Simulation summary

formula & symmetry & case & functional & remark & result \\
\hline
Ni(CH3N(CH3)CH2CHN(CH3)CH3)Cl2 surface species on the Si-terminated (111) facet of NiSi2 & - & - & r2SCAN+rVV10//rev-vdW-DF2 & the same calculation in rev-vdW-DF2 missed its lab check; some starts fell apart, so it may be short-lived & formation energy (against Ni(s), CH4(g), NH3(g), HCl(g) and H2(g)) 4.68 eV \\
gaseous RuCl2(CO)2 & - & name: dicarbonyldichlororuthenium & ωB97M-V//ωB97X-D3(BJ) & not checked against measurements & vertical ionization energy 9.68 eV; vertical electron affinity 2.08 eV; adiabatic electron affinity 3.25 eV; anion vertical detachment energy 4.56 eV \\
As_S in free-standing monolayer 1T-SnS2 & - & - & hybrid DFT (HSE06) & not checked against measurements & formation energy when neutral (from solid As and α-S) 2.24 eV \\
Cu_5 cluster on TiN(111) with F at 100% of the next-layer N sites & - & unreacted with the surface & r2SCAN+rVV10 & this method missed its lab check; an idealized termination; the flat form isn't level & energy of the heaped or upright form less the flat-lying form -0.23 eV \\
surface reaction CH3N(CH)CCHN(CH2)CH2* → CH3N(C)CCHN(CH2)CH2* + H* on the Ni-terminated δ-Ni2Si(100) surface (axes b < a < c) & - & - & optB88-vdW//rev-vdW-DF2 & the same calculation in rev-vdW-DF2 missed its lab check & activation barrier from the adsorbed reactant 0.91 eV \\
a-InGaZnO (In:Ga:Zn = 2:1:2) with one O atom replaced by N & - & mean over sites, Fermi level at the conduction band minimum, against ½N2 and ½O2 & DFT (r2SCAN) & a learned potential made the glass; not checked against measurements, and a related check on crystals missed; a single hole may be bound too weakly & formation energy (charge 0) 4.63 eV \\
Sb atom inserted into amorphous Ta2N & - & relaxed from the largest voids, mean over sites & RPBE on r2SCAN geometries & the same calculation in r2SCAN missed its lab check; a learned potential made the glass; other atoms move most in some hops; the glass settled further at some sites; some hops don't start from their lowest state; single hops understate the barrier to diffusion & barrier of the easiest single hop 1.96 eV; solution energy at the easiest hop's saddle (against bulk Sb) 2.50 eV \\
amorphous 2:1:1 indium-gallium-zinc oxide & - & O atom (bonded to 3 In at 2.00 to 2.07 Å), defect-free, quenched sample 1 & HSE06 on r2SCAN geometries & such values missed their lab check; a learned potential made the glass & quadrupole coupling C_Q of ¹⁷O 5.43 MHz \\
amorphous In-Ga oxide (In:Ga = 1:1) & - & In atom (bonded to 5 O; 3.37 Å from the defect) at interstitial H (charge -1; as a hydroxyl; nearest metals Ga at 2.3 Å, In at 2.5 Å, In at 2.8 Å, In at 3.1 Å and In at 3.4 Å) & DFT (r2SCAN) & not checked against measurements; a learned potential made the glass; metals trap two of the electrons, and in HSE06 such forms are almost never as stable as charge +1; includes a lasting rearrangement of the glass; without the cell's charged background, about 0.2 eV higher per unit of positive charge; with the core hole its sign may differ & initial-state In 1s binding-energy shift (relative to its element's mean in the defect-free film) -0.15 eV; initial-state In 1s binding-energy shift (relative to the same atom without the defect) 0.18 eV \\
single Ru vacancy at the surface of an hcp Ru(10-12) slab & - & ideal cut, lowest-energy termination & RPBE + transition-state theory with r2SCAN vibrations & the same calculation in r2SCAN missed its lab check on pure metals' adatoms & log10 of the defect's own diffusion coefficient in cm²/s at 300 °C (across [010]) -18.6; log10 of the surface mass-transport diffusivity δD in cm³/s at 100 °C (across [010]) -46.2; log10 of the surface mass-transport diffusivity δD in cm³/s at 300 °C (across [010]) -32.9; log10 of the surface mass-transport diffusivity δD in cm³/s at 400 °C (across [010]) -29.2 \\
gas-phase DEA reaction LuH2 + e⁻ → LuH + H⁻ & - & - & B2GP-PLYP-D3(BJ)//ωB97X-D3(BJ) & not checked against measurements & thermochemical threshold energy at 0 K 1.65 eV \\
loss of one I atom from adsorbed AlFI2 to the Al/Co-terminated CoAl(110) surface, leaving AlFI* and I* & - & - & optB88-vdW//rev-vdW-DF2 & the same calculation in rev-vdW-DF2 missed its lab check & energy of the transition state relative to the gas-phase reactant -3.19 eV \\
gaseous Si(CH3)3(OCH2) & - & - & ωB97X-D3(BJ) & - & dipole moment 1.36 D \\
reaction CH3NC(CH3)NCHO* + O* → CH3NC(CH3)NCO* + OH* on the Cu(111) surface & - & - & harmonic transition-state theory on r2SCAN+rVV10//rev-vdW-DF2 & the same calculation in rev-vdW-DF2 missed its lab check on barriers & log10 of the forward rate constant in s⁻¹ (200 °C, per site at unit coverages) -0.3; log10 of the forward rate constant in s⁻¹ (300 °C, per site at unit coverages) 2.0; log10 of the forward rate constant in s⁻¹ (400 °C, per site at unit coverages) 3.7; log10 of the backward rate constant in s⁻¹ (300 °C, per site at unit coverages) 2.0 \\
hydroxylated α-Al2O3(0001), with 15.3 bridging OH per nm² & - & Mo atom (bonded to 6 F, and to O of the surface) of intact adsorbed MoF6, coverage 0.73 per nm² & r2SCAN+rVV10 & a bond of the surface opens & shortest bond length Mo-F 1.83 Å; longest bond length Mo-F 1.93 Å; bond length Mo-O (to the surface) 1.95 Å; height above the adsorbate-free surface's top heavy atom 2.4 Å \\
Chevrel phase CdMo6S8 & - & r2SCAN structure & r2SCAN + Boltzmann transport with a constant mean free path & this method missed its lab check; the bands' parts of the mean Hall coefficient nearly cancel, so unequal scattering could change even its sign & ordinary weak-field Hall coefficient at 295 K (negative if electron-like) (field along a) 1.79 ×10⁻¹⁰ m³/C; ordinary weak-field Hall coefficient at 295 K (negative if electron-like) (field along c) -5.41 ×10⁻¹⁰ m³/C; ordinary weak-field Hall coefficient at 295 K (negative if electron-like) (averaged over directions) -0.608 ×10⁻¹⁰ m³/C \\
zinc-blende GeSi & F-43m & zinc interstitial & hybrid DFT (HSE06) & - & distance from the Zn atom to its nearest neighbour, Si (charge +2) 2.50 Å; distance from the Zn atom to its nearest neighbour, Si (charge +1) 2.48 Å \\
gas-phase reaction Si(CH3)2(N(CH3)2)2 + SiH3NHSiH3 → Si(CH3)2(N(CH3)2)(N(SiH3)2) + HN(CH3)2 & - & second reactant: a molecular model of an imide bridge; surface modeled: silicon nitride & transition-state theory with Eckart tunneling on ωB97M-V//ωB97X-D3(BJ) & not checked against measurements & log10 of the reaction probability per collision (100 °C, high-pressure limit) -22.7; log10 of the reaction probability per collision (200 °C, high-pressure limit) -19.5; log10 of the reaction probability per collision (300 °C, high-pressure limit) -17.4; log10 of the reaction probability per collision (400 °C, high-pressure limit) -15.9 \\
gas-phase reaction AlMe2(OiPr) → AlMe2 + OiPr & - & - & a collision-limit estimate on PBE0-D3(BJ) & not checked against measurements & log10 of an upper bound on the high-pressure rate constant in s⁻¹ (200 °C) -32.3; log10 of an upper bound on the high-pressure rate constant in s⁻¹ (300 °C) -23.3; log10 of an upper bound on the high-pressure rate constant in s⁻¹ (400 °C) -17.0 \\
an isolated pair of neutral N atoms & - & lowest electronic state found & scalar-relativistic r2SCAN & - & energy of the next electron configuration found above the lowest (0.3 Å apart) 0.14 eV; energy of the next electron configuration found above the lowest (0.35 Å apart) 0.26 eV; energy of the next electron configuration found above the lowest (0.4 Å apart) 0.96 eV \\
the Σ17 (223)[1-10] symmetric tilt grain boundary in bcc Ta & - & - & DFT (r2SCAN) & may depend on the cell's size & radius of the largest interstitial hole, to the nearest nucleus 2.12 Å \\
CuAl & C2/m & nickel on the copper site, the 2a Cu site, cell with β = 125° & LAK + defect scattering theory & not checked against measurements & residual resistivity in the dilute limit (averaged over directions) 1.06 μΩ cm per at.% \\
Ruddlesden–Popper (RP) compound Ca2SnO4 & - & stress-free, space group Pbca, the ideal Ruddlesden-Popper cell's axes a ≤ b & DFT (PBEsol) & the same calculation in r2SCAN+rVV10 missed its lab check & soft-mode frequency along a 235 cm-1; soft-mode frequency along b 235 cm-1; soft-mode frequency along c 197 cm-1; soft-mode share of the ionic permittivity along a 0.10; soft-mode share of the ionic permittivity along b 0.10; soft-mode share of the ionic permittivity along c 0.38 \\
h-BN & P63/mmc & niobium on the boron site & hybrid DFT (HSE06) & less sure for a partly filled d or f shell; the host's gap may be too narrow & transition level above valence band (-1/-2) 5.12 eV; transition level below conduction band (-1/-2) 0.39 eV \\